With r2SCAN meta-GGA, we obtain for substitutional Si on the C site in Zr3CN2 [P-6m2, #187] (substitution level 1/6) a DOS near E_F (about ±0.4 eV) of 0.263 states/eV per atom.

With HSE12s, we obtain for BaAgGa6 [P4/mmm, #123] (remark: doubtful: the average over energy may be far from the value at the Fermi level itself, and can even change the other way) a DOS near E_F (about ±0.4 eV) of 0.261 states/eV per atom.

Calculations on Fe2Si3 [P-3m1, #164] with DFT-LDA yield a DOS near E_F (about ±0.4 eV) of 0.621 states/eV per atom.

With HSE06 hybrid DFT, we obtain for NbW4CN4 [P3m1, #156] a DOS near E_F (about ±0.4 eV) of 0.317 states/eV per atom.